Within r²SCAN+U, Sr15Ni16NbO48 (space group P1) is found to have a crystallographic density D_x of 5.34 g/cc. Within r2SCAN, Li6Ca3Sn5 (space group Immm) is found to have a crystallographic density D_x of 3.88 g/cc, an energy relative to the most stable decomposition products of 49 meV atom⁻¹, a cohesive energy (E_coh) of 2.81 eV/atom and a N(E_F) of 0.32 per eV per atom. Te4O9 (space group R-3) was studied in r²SCAN+rVV10, where its crystallographic density D_x equals 5.99 g/cc, its energy relative to the most stable decomposition products equals -5 meV atom⁻¹ and its cohesive energy (E_coh) equals 3.83 eV/atom. Measurements on Te4O9 (R-3) find a density of 5.9 g/cm³ (single crystal). CdZn7Ni8O16 (space group R-3m) was studied in r²SCAN+U, where its crystallographic density D_x equals 6.96 g/cc and its energy relative to the most stable decomposition products equals 75 meV atom⁻¹. Within r²SCAN+rVV10, Ba2RhCu (space group P6_3/mmc) is found to have a crystallographic density D_x of 5.31 g/cc, an energy relative to the most stable decomposition products of -28 meV atom⁻¹, a cohesive energy (E_coh) of 3.76 eV/atom and a N(E_F) of 0.31 per eV per atom. Within r2SCAN, Sb17S27 (space group P1) is found to have a crystallographic density D_x of 4.04 g/cc, an energy relative to the most stable decomposition products of 63 meV atom⁻¹, a cohesive energy (E_coh) of 3.03 eV/atom and a N(E_F) of 0.13 per eV per atom. Within r²SCAN+rVV10, Na5PS4F2 (space group Amm2) is found to have a crystallographic density D_x of 2.22 g/cc, an energy relative to the most stable decomposition products of 47 meV atom⁻¹ and a cohesive energy (E_coh) of 3.59 eV/atom. Sr3Sn2O7 (space group Cmcm) was studied in r²SCAN+rVV10, where its crystallographic density D_x equals 6.02 g/cc, its energy relative to the most stable decomposition products equals 1 meV atom⁻¹ and its cohesive energy (E_coh) equals 5.38 eV/atom. Within r²SCANh, Ca16Sn15SbO48 (space group P-1) is found to have a crystallographic density D_x of 5.57 g/cc and an energy relative to the most stable decomposition products of 17 meV atom⁻¹. Nb2GeC MAX phase was studied in PBEsol, where its crystallographic density D_x equals 7.99 g/cc, its energy relative to the most stable decomposition products equals -9 meV atom⁻¹ and its N(E_F) equals 0.41 per eV per atom. As measured, it has a density of 7.7 g/cm³ (theoretical density from lattice parameters). Within PBEsol, TaMoN (space group P4/nmm) is found to have a crystallographic density D_x of 13.27 g/cc, an energy relative to the most stable decomposition products of 1 meV atom⁻¹ and a N(E_F) of 0.24 per eV per atom. Within r2SCAN, Zr5SnSb3 (space group P63/mcm) is found to have a crystallographic density D_x of 7.84 g/cc, an energy relative to the most stable decomposition products of 33 meV atom⁻¹, a cohesive energy (E_coh) of 5.13 eV/atom and a N(E_F) of 0.66 per eV per atom.